Simulation summary

IrLa2O5 in I4/m by MACE-MPA-0 (machine-learned potential) => minimum optical phonon frequency ω_min at the Γ point (imaginary modes negative) 75.94 cm-1
Mn8Ir in I4/mmm by PBEsol (remark: not the ground state; doubtful: two programs disagree under PBEsol) => mean density of states in a window of roughly ±0.2 eV centred on EF 1.445 states/eV per atom
TiHf4S5Se5 in P3m1 by optB88-vdW (remark: doubtful: the gap is so narrow that the bands may be crossed or inverted) => computed smallest valence-to-conduction band gap at the same k-point 0.110 eV
Na5CuO2Te in P4/mmm by PBEsol => Debye temperature ΘD from the average sound velocity 277.9 K
zinc zirconate in R3c, at the lattice parameters of ZnTiO3 by PBEsol => mean nearest-neighbor separation 1.938 Å, mean Zr-site bond distance (CN = 3) 1.979 Å
Cd3Ag2Au4 in C2/m, -0.8% isotropic strain within the (010) plane by MACE-MPA-0 (machine-learned potential) => V/N 19 Å³ per atom
TiBi2SrO6 in R3 by SG4 => hole effective mass mh* harmonically averaged over directions 3.098 mₑ
Te2Se in P63mc, +1.5% uniaxial strain parallel to [0001] by LDA (remark: doubtful) => hole effective mass mh* harmonically averaged over directions 0.325 mₑ